At the DFT (r2SCAN) level, Hf$_2$W$_2$AlC$_3$ (hafnium tungsten aluminum carbide) [P$\bar{3}$m1, trigonal] shows an electronic DOS in a window of about ±0.4 eV centered on the Fermi energy of 0.308 states/eV per atom. According to DFT-PBE, intermetallic Pt$_3$CuAl$_8$ [Cmmm, orthorhombic] has an electronic DOS in a window of about ±0.4 eV centered on the Fermi energy of 0.369 states/eV per atom.